Simulation summary

bare Ge(100), with buckled dimers (p(2×2)), I atom (bonded to Ge of the surface) of reacted HI (split into I (on Ge) and H (on Ge)), coverage 0.78 per nm² / HSE06 ΔSCF on r2SCAN+rVV10 geometries (remark: its lab check passed, but had no case like this; other products may be lower) / core-level I 3d5/2 binding energy (from the vacuum level of the adsorbate-free surface, calibrated to one measured line): 623.94 eV
clean Cu(111), I atom (bonded to 3 Cu of the surface; one of 3 alike) of reacted GaI3 (split into GaI (on Cu) and 2 × I (on Cu)), adsorbed at an areal density of 1.14/nm² / PBEsol ΔSCF on r2SCAN+rVV10 geometries (remark: its lab check passed, but had no case like this; other products may be lower) / core-level I 3d5/2 binding energy (from the Fermi level, calibrated to one measured line): 619.43 eV
bare NiSi(010), in the setting Pnma, whose b is the shortest axis, I atom (in I2Ti; bonded to Ti, and to Ni of the surface; one of 2 alike) of reacted TiI4 (split into I2Ti (on Ni and Si), I (on Si) and I (on Ni)), coverage 0.89 per nm² / RPBE ΔSCF on r2SCAN+rVV10 geometries (remark: its lab check passed, but had no case like this; the thin slab distorts; the surface is metastable, as it has a lower form; other products may be lower) / core-level I 3d5/2 binding energy (from the Fermi level, calibrated to one measured line): 619.24 eV
pristine TiN(100), I atom (bonded to H, and to Ti of the surface) of intact adsorbed HI, adsorbed at an areal density of 0.86/nm² / RPBE ΔSCF on r2SCAN+rVV10 geometries (remark: its lab check passed, but had no case like this; at best metastable, as a reacted form is lower) / core-level I 3d5/2 binding energy (from the Fermi level, calibrated to one measured line): 621.19 eV
clean Mo(110), I atom (bonded to 3 Mo of the surface; one of 4 alike) of reacted SiI4 (split into Si (on Mo) and 4 × I (on Mo)), adsorbed at an areal density of 0.89/nm² / PBEsol ΔSCF on r2SCAN+rVV10 geometries (remark: its lab check passed, but had no case like this; other products may be lower) / core-level I 3d5/2 binding energy (from the Fermi level, calibrated to one measured line): 620.12 eV
clean (-111)-oriented monoclinic HfO2 surface, I atom (in I3Si; bonded to Si) of reacted SiI4 (split into I3Si (on Hf and O) and I (on Hf)), adsorbed at an areal density of 0.76/nm² / PBEsol ΔSCF on r2SCAN+rVV10 geometries (remark: its lab check passed, but had no case like this; other products may be lower) / core-level I 3d5/2 binding energy (from the vacuum level of the adsorbate-free surface, calibrated to one measured line): 625.91 eV
bare CoSi2(111), ending in a Si-Co-Si trilayer, I atom (bonded to Ti, and to Co and Si of the surface; one of 2 alike) of intact adsorbed TiI4, coverage 0.91 per nm² / RPBE ΔSCF on r2SCAN+rVV10 geometries (remark: its lab check passed, but had no case like this; partly dissociated, with a bond stretched by over 18%; at best metastable, as a reacted form is lower) / core-level I 3d5/2 binding energy (from the Fermi level, calibrated to one measured line): 619.77 eV
clean (-111)-oriented monoclinic ZrO2 surface, I atom (bonded to Si, and to Zr of the surface) of intact adsorbed SiH2I2, adsorbed at an areal density of 0.75/nm² / HSE06 ΔSCF on r2SCAN+rVV10 geometries (remark: its lab check passed, but had no case like this; partly dissociated, with a bond stretched by over 18%; at best metastable, as a reacted form is lower) / core-level I 3d5/2 binding energy (from the vacuum level of the adsorbate-free surface, calibrated to one measured line): 625.08 eV